Simulation summary

The (110) surface plane of BaCaZnIn (No. 216) (13.9 Å thick film) was studied in PET-OMat-S (machine-learned potential), where its surface energy equals 0.39 J/m². The (11-20) surface plane of ordered W0.5Mo0.5AlN2 (No. 156) (7.5 Å thick film) was studied in HISS (remark: doubtful: it includes the strain energy of another functional's geometry), where its surface energy equals 1.60 J/m². The (100) surface plane of ScHfTaO6 (No. 102) (7.2 Å thick film) was studied in HSE06, where its surface energy equals 1.26 J/m². Within LDA, the (101) surface plane of YAu4Sn (No. 123) (13.5 Å thick film) (remark: doubtful: it includes the strain energy of another functional's geometry) is found to have a surface energy of 1.40 J/m². The (11-20) surface of V4InC2As (P-6m2) (6.0 Å film) was studied in PET-OMat-S (machine-learned potential), where its surface energy equals 2.15 J/m². The (100) surface plane of Sr4PbSe5 (No. 87) (19.6 Å thick film) was studied in HSE06, where its surface energy equals 0.45 J/m². The (100) surface plane of CaScTaIr2 (No. 119) (4.3 Å thick film) was studied in HSE06 (remark: doubtful: it includes the strain energy of another functional's geometry), where its surface energy equals 1.53 J/m². Within PBEsol, the (001) surface of HfPdSi (Pnma) (15.1 Å film) is found to have a surface energy of 2.64 J/m². The (100) surface plane of Pt2CuAl (No. 139) (8.0 Å thick film) was studied in HSE06 (remark: doubtful: it includes the strain energy of another functional's geometry), where its surface energy equals 2.01 J/m². Within r2SCAN+rVV10, the (11-20) surface plane of TiCuAl (No. 187) (10.5 Å thick film) is found to have a surface energy of 2.22 J/m². Within PET-MAD-S 1.6 (machine-learned potential), the (100) surface plane of LaPdGeN (No. 129) (5.9 Å thick film) is found to have a surface energy of 1.22 J/m². The (110) surface of LaTa2Fe3 (P4/mmm) (4.3 Å film) was studied in HSE06 (remark: doubtful: it includes the strain energy of another functional's geometry), where its surface energy equals 0.88 J/m². Within HSE06, the (001) surface plane of ZrTi2V2N5 (No. 139) (10.6 Å thick film) (remark: doubtful: it includes the strain energy of another functional's geometry) is found to have a surface energy of 1.19 J/m². The (100) surface plane of Fe2RhAu (No. 139) (3.8 Å thick film) was studied in AM05 (remark: doubtful: it includes the strain energy of another functional's geometry), where its surface energy equals 2.27 J/m². The (10-10) surface plane of Fe3Al2Ge (No. 194) (8.4 Å thick film) was studied in HSE06 (remark: doubtful: it includes the strain energy of another functional's geometry), where its surface energy equals 1.51 J/m². The (010) surface of Ga3NAsSb (Cm) (3.8 Å film) was studied in r2SCAN+SOC (remark: doubtful: it includes the strain energy of another functional's geometry), where its surface energy equals 0.35 J/m². The (010) surface plane of Cu2SnTe3 (No. 44) (19.3 Å thick film) was studied in PBEsol, where its surface energy equals 0.35 J/m². The (110) surface of WCu4Al3 (P4/mmm) (5.8 Å film) was studied in PBEsol, where its surface energy equals 1.68 J/m². The (110) surface plane of Al2SiSe (No. 122) (4.0 Å thick film) was studied in HSE03 (remark: doubtful: it includes the strain energy of another functional's geometry), where its surface energy equals 0.59 J/m². Within PBEsol, the (110) surface plane of BaIr8P4 (No. 87) (22.0 Å thick film) is found to have a surface energy of 2.09 J/m². The (100) surface plane of LaRuNiAs2 (No. 129) (8.5 Å thick film) was studied in BEEF-vdW (remark: doubtful: it includes the strain energy of another functional's geometry), where its surface energy equals 1.22 J/m². The (001) surface of ScIrAl2 (Cmcm) (10.5 Å film) was studied in LDA (remark: doubtful: it includes the strain energy of another functional's geometry), where its surface energy equals 1.92 J/m². Within BEEF-vdW, the (110) surface plane of Ti2TaMo3 (No. 99) (8.9 Å thick film) (remark: doubtful: it includes the strain energy of another functional's geometry) is found to have a surface energy of 2.34 J/m². The (110) surface plane of VCu3O6 (No. 36) (13.2 Å thick film) was studied in r2SCAN, where its surface energy equals 0.66 J/m². Within MACE-MPA-0 (machine-learned potential), the (110) surface plane of Co2PtNiAl2 (No. 99) (5.9 Å thick film) is found to have a surface energy of 1.85 J/m². The (010) surface plane of ordered GaP0.6As0.4 (No. 8) (7.8 Å thick film) was studied in PBEsol, where its surface energy equals 0.78 J/m². The (010) surface plane of CaMg5Cu2 (No. 71) (12.3 Å thick film) was studied in HSE06 (remark: doubtful: it includes the strain energy of another functional's geometry), where its surface energy equals 0.79 J/m². Within LDA, the (311) surface of L12 NbRu3 (Pm-3m) (7.0 Å film) (remark: doubtful: it includes the strain energy of another functional's geometry) is found to have a surface energy of 3.38 J/m². The (100) surface of LaCoNiP2 (I-4m2) (7.6 Å film) was studied in HSE12 (remark: doubtful: it includes the strain energy of another functional's geometry), where its surface energy equals 1.41 J/m². Within r2SCAN+rVV10, the (100) surface plane of BaMg2Sn2 (No. 129) (4.9 Å thick film) is found to have a surface energy of 0.80 J/m². Within r2SCAN, the (11-20) surface plane of GeSi8C (No. 160) (7.4 Å thick film) (remark: doubtful: it includes the strain energy of another functional's geometry) is found to have a surface energy of 1.22 J/m². The (100) surface plane of BaPd2P4 (No. 139) (10.2 Å thick film) was studied in PBEsol, where its surface energy equals 0.68 J/m².